Computed values

## hydroxylated m-HfO2(-111) with 2.3 terminal and 2.3 bridging OH groups per nm², band of the bend of CH bonded to two C (mixed with the C-C stretch of CH bonded to two C; skeletal bend at C bonded to two C and N; the 2nd highest in wavenumber of 9 such; one mode per cell) at the reacting site after the step OH* + aniline → NHPh* + H2O, cell area 1.3 nm²
r2SCAN+rVV10 results
remark: such values missed their lab check in r2SCAN+rVV10; the product may have lower forms
harmonic vibrational frequency: 1475 1/cm

## S substituting for Al at the coincidence interface of RuAl(110) with N-terminated TiN(111), substituting for Al 3.0 Å from the interface plane, one solute atom per 1.64 nm², matched at 13:21 surface cells, rotated by 11.3°, TiN strained by 1.7% and -1.2%
DFT (r2SCAN) results
remark: not checked against measurements; an idealized interface, with no sites tried inside the TiN
impurity segregation energy with respect to a substitutional lattice site in bulk RuAl (negative if bound): 0.01 eV

## low-density amorphous InGaZnO4 (5.53 g/cm³), O atom (bonded to 2 In, 1 Ga and 1 Zn at 1.86 to 2.23 Å), quenched sample no. 4, free of defects
r2SCAN with semicore states results
remark: such values missed their lab check; a learned potential made the glass
oxygen-17 quadrupolar coupling C_Q: -2.41 MHz

## gas-phase reaction Al(CH3)2Cl + N2H4 → Al(NH2NH)(CH3)Cl + CH4
transition-state theory with Eckart tunneling on PW6B95-D3(BJ)//ωB97X-D3(BJ) results
remark: the same calculation in ωB97M-V missed its lab check on rates
log10 of the high-pressure-limit rate constant (cm³ molecule⁻¹ s⁻¹) at 100 °C: -16.9
log10 of the high-pressure-limit rate constant (cm³ molecule⁻¹ s⁻¹) at 200 °C: -16.5
log10 of the high-pressure-limit rate constant (cm³ molecule⁻¹ s⁻¹) at 300 °C: -16.1
log10 of the high-pressure-limit rate constant (cm³ molecule⁻¹ s⁻¹) at 400 °C: -15.8

## 5-layer stack of BN in Ab Ba Cb Bc Cb stacking, stacking sequence read from the bottom up, capital letters denote anions
DFT (LDA) results
remark: not checked against measurements
change in average atomic-site electrostatic potential from layer 1 to layer 2 (numbered from the bottom up): 12.7 mV
change in average atomic-site electrostatic potential from layer 2 to layer 3 (numbered from the bottom up): -143.0 mV
change in average atomic-site electrostatic potential from layer 3 to layer 4 (numbered from the bottom up): -2.6 mV
change in average atomic-site electrostatic potential from layer 4 to layer 5 (numbered from the bottom up): -17.0 mV

## zinc-blende GaAs, B_As defect, net charge -2 e
hybrid DFT (HSE06) results
B self-force constant (same in all directions): 14.0 eV/Å²

## MgO [Fm-3m], Li_Mg–V_Mg, charge-state-specific ground-state geometry
HSEsol results
remark: the supercell may bias an open shell's anisotropy; not checked against measurements
lowest eigenvalue of the elastic dipole tensor in charge state -1, with the Fermi level at the VBM (positive for lattice expansion): 0.9 eV
intermediate principal double-force moment of the defect (elastic dipole, positive = expansive), charge -1, Fermi level at the top of the valence band: 2.4 eV
elastic dipole tensor, max. principal value (q = -1, EF at VBM, > 0 for expansion): 2.5 eV

## amorphous SiO2 with 4.1 OH per nm², reaction O-H* + Hf(NMe2)4 → O-Hf(NMe2)3* + HNMe2 (Hf(NMe2)4 = tetrakis(dimethylamido)hafnium) at a full inhibitor layer of acetic acid (bound by AcOH + OH* → C2H3O2* + H2O; 3.4 per nm²), less one molecule per cell,, 1.45 nm² cell
HSE06-D3(BJ)//r2SCAN+rVV10 results
remark: not checked against measurements; from a constrained structure, not a true saddle; one patch of a glass that a learned potential made; the slab has a lower form
TS energy relative to separated reactants: -0.81 eV
barrier height measured from the adsorbed state: 0.08 eV